CH₂CCH₂ on the Si-terminated IrSi(011) surface (axes b < a < c) with a precoverage of 16.5 Si per nm², surface cell area 1.57 nm²
functional: rev-vdW-DF2
remark: this method missed its lab check on clean surfaces; the surface itself rearranges
adsorption energy E_ads (negative = bound): -2.58 eV
shift in adsorption energy vs. the clean surface (positive if weaker): -0.68 eV

fluorinated beta-Ga₂O₃(010), 11.6 F/nm², ligand transfer F* + SiH2Cl2 → Cl* + SiH2FCl, which hands Cl to a top Ga atom (originally bonded to 3 F and 2 O), 1.37 nm² surface cell
functional: RPBE//r²SCAN+rVV10
remark: r2SCAN+rVV10 missed its lab check on barriers; a lower path may exist; the surface is metastable, as it has a lower form
activation energy E_a, referenced to the adsorbed state: -0.03 eV
E_TS − E_separated reactants: 0.55 eV
reverse activation energy from the adsorbed products: 0.52 eV

SiC (space group P6₃mc, #186), Mg substituting for Si at the 90° Si-core basal Shockley partial, 4H polytype, Burgers vector 1/3⟨1-100⟩, line along ⟨11-20⟩, glide plane (0001), core structure: glide set, with the single-period reconstruction, one defect per 12.3 Å of line
functional: HSE06 on r²SCAN geometries
remark: the same calculation in r2SCAN missed its lab check in Si; the clean core has a lower form, which was corrected for
defect–dislocation binding energy at midgap E_F, q = 0 at the core and q = -2 in the bulk, positive for attraction: 1.81 eV
defect–dislocation interaction energy at defect charge q = +1, with attraction counted as positive: 3.69 eV
defect–dislocation interaction energy at defect charge q = 0, with attraction counted as positive: 3.12 eV
defect–dislocation interaction energy at defect charge q = -1, with attraction counted as positive: 1.87 eV
defect–dislocation interaction energy at defect charge q = -2, with attraction counted as positive: 1.03 eV

baddeleyite-type HfO₂, Ta–H complex (Ta_Hf–Hᵢ), charge +1, spin 1/2, about C1 symmetry, nucleus: H with 1 O at 0.98 Å and 1 Ta at 2.35 Å, part of the defect, 2.35 Å from the atom with the most spin
functional: PBEsol on HSE06 geometries
remark: this charge is never the stable one
¹H Fermi contact coupling: 20.1 MHz
electron–nuclear dipolar coupling A_dip of ¹H (A∥ = A_iso + 2A_dip): 4.17 MHz
net spin within the atom's Voronoi cell: 0.023 electrons

HfZrO₄ (space group Pc, #7), N–W complex (N_O–W_Hf), polar orthorhombic phase, Hf and Zr in alternate (001) planes, charge -1, spin 1, on the O site with 2 Hf and 2 Zr at a mean 2.19 Å, about C1 symmetry, nucleus: Zr with 7 O at 2.04 to 2.25 Å, 3.44 Å from the atom with the most spin
functional: HSE06
remark: hardly checked against measurements for such a metal; the isotropic part is numerically unsure by about 3 MHz; the isotropic part lacks core polarization
smallest-magnitude principal value of the ⁹¹Zr hyperfine tensor: -5.59 MHz
intermediate-magnitude principal value of the ⁹¹Zr hyperfine tensor: -6.14 MHz
⁹¹Zr hyperfine interaction tensor eigenvalue of greatest magnitude: -6.75 MHz

HfN (space group Fm-3m), free-standing 1.28 nm diameter [110] nanowire, 36 atoms per repeat, as Hf18N18, 300 K, current along the wire
functional: r²SCAN
remark: not checked against measurements; magnetic here, unlike the bulk, perhaps spuriously; another spin state competes
G_ball: 3.36 G₀
ballistic Landauer conductance per cross-sectional area G/A: 0.202 ×10¹⁵ S/m²
ratio of ballistic conductance per cross-sectional area to that of the bulk: 0.175
conductivity normalised by its bulk value at the same constant τ: 0.0589
majority-spin fraction of the ballistic conductance: 61 %

gaseous Mg(NCO)2, name: bis(isocyanato)magnesium
functional: binary-encounter-Bethe (BEB) theory on G0W0 levels//ωB97X-D3(BJ)
remark: not checked against measurements
position of the maximum in the electron ionisation cross-section: 85 eV

Ti₃SiC₂ (space group P6₃/mmc, #194), Ir in an interstitial position (Irᵢ)
functional: RPBE on r²SCAN geometries
remark: not checked against measurements
solution energy of Ir relative to bulk Ir: 0.18 eV

Na-substituted wurtzite ZnO, 4.17% on cation sites, with 2.08% of O sites vacant to compensate, zero stress, single Zn₄₆Na₂O₄₇ SQS, homogeneous polarization switching via the nonpolar h-BN-like phase
functional: r²SCAN+rVV10
average volume per cation in the transition-state structure: 22.62 Å3
c/a ratio at the transition state: 1.302
calculated band-gap energy (at the transition state): 1.2 eV

pristine W(110), surface W atom (bonded to 10 W, and to Sn of the adsorbate; level with the adsorbate-free surface's top heavy atom) beside intact adsorbed Sn(NMe2)4, surface coverage 0.88 nm⁻²
functional: PBEsol ΔSCF on r²SCAN+rVV10 geometries
remark: its lab check passed, but had no case like this; at best metastable, as a reacted form is lower
binding energy of the W 4f7/2 photoemission line (zero at the Fermi level, calibrated using one measured line): 31.15 eV
W 4f7/2 CLS relative to the substrate component: -0.24 eV

otherwise H-covered Si(001)-2×1, reaction GeH3SiH3(g) → GeH3* + SiH3* (dissociative adsorption) at neighbouring atoms of two dimers in one row (bare Si and bare Si), 2.36 nm² cell
functional: transition-state theory on HSE06-D3(BJ)//r²SCAN+rVV10
remark: r2SCAN+rVV10 missed its lab check on barriers
log10 of the reaction rate per free site in s⁻¹ from the gas at 1 Torr and 400 °C: 3.8
log10 of the reaction rate per free site in s⁻¹ from the gas at 1 Torr and 600 °C: 3.2
log10 of the reaction rate per free site in s⁻¹ from the gas at 1 Torr and 800 °C: 2.9
log10 of the reaction rate per free site in s⁻¹ from the gas at 1 Torr and 1000 °C: 2.7
log k (base 10, s⁻¹) referenced to the adsorbed state, T = 400 °C: 10.6
log k (base 10, s⁻¹) referenced to the adsorbed state, T = 600 °C: 11.0

surface reaction between adsorbed Ir(acac)3 and O yielding Ir(acac)2* and CH₃C(O)₂CHC(CH₃)O* at Ir(100), acac: acetylacetonate
functional: RPBE//rev-vdW-DF2
remark: this method puts whole depositions too far uphill
ΔE_r (each adsorbed species calculated separately): -0.83 eV

2H-MoSe₂:I (P63/mmc, [I] = 6.7×10²⁰ cm⁻³, 2.08% of Se sites), neutral dopants periodically arranged in the layered bulk, cell fixed to the undoped r2SCAN+rVV10 one, spin-orbit interaction omitted
functional: HSE06 on r²SCAN+rVV10 geometries
remark: not checked against measurements; its carriers are neither clearly free nor bound
calculated mean energy of the in-gap dopant band (majority spin, VBM = 0): 1.27 eV
calculated bottom of the majority-spin impurity band in the band gap, measured from the valence band maximum: 1.03 eV
calculated energy from the top of the valence band to the top of the majority-spin impurity band within the bandgap: 1.34 eV
fractional occupancy f of the majority-spin impurity band within the gap: 50 %
degree of localisation on I of the majority-spin impurity band in the gap: 8 %
contribution of the atoms neighboring I to the majority-spin in-gap impurity band: 56 %

α-As₂Se₃, Co-for-As substitution (Co_As), Wyckoff position 4e, coordinated by 3 Se at 2.42 Å on average
functional: HSE06
remark: less sure for a partly filled d or f shell; a charge may not be stable; this method missed its lab check
E(2+/0) - E_VBM: 0.28 eV
E_CBM - E(2+/0): 1.76 eV

H₂ adsorbed on a (211) rhodium surface already carrying 2.2 acetylacetonate groups per square nanometer, 1.78 nm² cell, acac: acetylacetonate
functional: RPBE//rev-vdW-DF2
remark: the same calculation in rev-vdW-DF2 missed its lab check on clean surfaces; it may split as it lands; the clean surface's cell may differ in width
shift in adsorption energy vs. the clean surface (positive if weaker): 0.32 eV

Nb₂N (space group P-31m, #162), Au in an interstitial position (Auᵢ)
functional: RPBE on r²SCAN geometries
remark: not checked against measurements; a lower, disordered structure isn't counted
solution energy of Au relative to bulk Au: 6.46 eV

wurtzite AlN, B–Zr complex (B_Al–Zr_Al), charge 0, spin 1/2, about C1 symmetry, nucleus: Al with 4 N at 1.87 to 1.94 Å, 2.89 Å from the atom with the most spin
functional: r²SCAN on HSE06 geometries
remark: the isotropic part lacks core polarization
isotropic component of the aluminum-27 hyperfine interaction: -2.83 MHz
²⁷Al dipolar hyperfine coupling b (A_∥ = a_iso + 2b): 2.99 MHz

amorphous InGaZnO4 (cooled at 3 K/ps), O atom (neighbours Zn at 1.91 Å (which has 4 O), Zn at 1.97 Å (4 O), In at 2.02 Å (6 O)), defect-free, quenched sample 2, rearranged to a lower form, 1 eV broadening, energy scale calibrated to ZnO's measured peak
functional: r²SCAN with a full core hole
remark: such values missed their lab check; a learned potential made the glass
O K-edge absorption threshold (taken at a cross-section of 0.25 Mb): 531.58 eV
center of gravity of the O K-edge absorption from 528 to 548 eV: 538.54 eV
photon energy of the 1st of 5 absorption maxima at the oxygen K edge: 534.1 eV
O K-edge absorption peak energy (2nd of 5 peaks): 537.0 eV
O K-edge XANES peak position (peak 3 of 5): 538.7 eV
O K-edge XANES peak energy (peak 4 of 5): 542.8 eV

Al3Sc (space group Pm-3m), randomly placed Ni atoms on Al sites, 12.0 per 100 lattice sites, or 16% of the Al sites
functional: PBEsol
typical d_NN(Ni–Ni): 2.92 Å
typical distance d(Ni–Sc) to the closest Sc atom: 2.79 Å
typical distance d(Ni–Al) to the closest Al atom: 2.64 Å
typical d_NN(Sc–Sc): 3.96 Å
typical distance d(Sc–Al) to the closest Al atom: 2.79 Å
typical d_NN(Al–Al): 2.74 Å

zircon-type HfSiO₄, K-for-Hf substitution (K_Hf)
functional: HSE06
remark: this charge state isn't settled
nearest-neighbour K–O distance, charge state +1: 2.25 Å
magnitude of the K displacement from its lattice site for defect charge +1: 0.16 Å
nearest-neighbour K–O distance, charge state -1: 2.28 Å
magnitude of the K displacement from its lattice site for defect charge -1: 0.21 Å
nearest-neighbour K–O distance, charge state -2: 2.32 Å
magnitude of the K displacement from its lattice site for defect charge -2: 0.06 Å

zinc blende ZnS (space group F-43m, #216), Ti-for-Zn substitution (Ti_Zn)
functional: HSE06
nearest-neighbour Ti–S distance, charge state +2: 2.28 Å
magnitude of the Ti displacement from its lattice site for defect charge +2: 0.05 Å
nearest-neighbour Ti–S distance, charge state +1: 2.35 Å
magnitude of the Ti displacement from its lattice site for defect charge +1: 0.06 Å
nearest-neighbour Ti–S distance, charge state 0: 2.42 Å
magnitude of the Ti displacement from its lattice site for defect charge 0: 0.03 Å

θ-Al2O3 (space group C2/m), Ga on Al's site next to Mg on Al's site, charge 0, spin 1/2, on the Al site with 4 O at a mean 1.77 Å and the Al site with 6 O at a mean 1.93 Å, about C1 symmetry, nucleus: Ga with 4 O at 1.82 to 1.84 Å, part of the defect, 4.23 Å from the atom with the most spin
functional: r²SCAN on HSE06 geometries
remark: HSE06, which gave the structure, may spread the hole too far
⁶⁹Ga nuclear quadrupole coupling eQV_zz/h: 16.5 MHz
net spin within the atom's Voronoi cell: -0.001 electrons

diffusion of nitrogen along the Σ3 (112)[1-10] symmetrical tilt grain boundary in face-centered cubic copper
functional: r²SCAN
remark: this method missed its lab check
ΔE_seg (reference: most stable solute site in bulk Cu, negative = segregation favored): -0.39 eV

aqueous cleavage of the Si-N bond of Si(OSi(OH)3)(OH)2-NHSiH3 (a cluster model of nitride with silica on it) by OH⁻ with N(CH3)4⁺, 3 additional explicit water molecules, 1 M preassociated etchant, associative pathway
functional: PBE0-D3(BJ)/SMD//B3LYP-D4
remark: this method missed its lab check; the change with temperature is unreliable; ωB97M-V's Si-N barriers are far below those from measured etch rates
log10 of the Eyring rate constant per bond (s⁻¹) at 80 °C and 1 M preassociated etchant: 5.1